{"formula": "amorphous InGaZnO4", "case": "Ga atom (bonded to 4 O and 1 H; to 4 O without the defect; 1.90 Å from the defect) at interstitial H (charge -1; as H on metal; nearest metals Zn at 1.6 Å, Ga at 1.9 Å, Zn at 2.7 Å, Zn at 3.0 Å and Zn at 3.6 Å)", "xc": "HSE06 on r²SCAN geometries", "remark": "such values missed their lab check; a learned potential made the glass; usually not the lowest form at this charge", "⁷¹Ga quadrupolar coupling constant C_Q [MHz]": -25.1}